Computed values

r2SCAN predicts that La2Pd3Sb in P63/mmc has a density of states at the Fermi energy including spin-orbit interaction of 0.26 per eV per atom. r²SCAN+rVV10 shifted to the HSE06 gap predicts that Ba3Sr2Cl10 in R-3m has a long-wavelength index of refraction of 1.70, an ε_inf of 2.88, a refractive index at 589 nm of 1.72, an optical anisotropy Δn in the long-wavelength limit of 0.000, a birefringence (λ = 589 nm) of 0.000 and an Abbe value of 49. r2SCAN predicts that MnZn4S5 in Cm, monoclinic has a bulk modulus B of 75 GPa. r2SCAN gives MoPt8 in I4/mmm (remark: metallic, and in good metals electrons carry most of the heat) a K/μ of 3.24, a compressional wave velocity of 4.41 km s⁻¹, a transverse acoustic velocity of 2.06 km s⁻¹, an average acoustic velocity of 2.32 km s⁻¹, a Debye characteristic temperature of 279 K and a theoretical minimum κL of 0.77 W/m-K.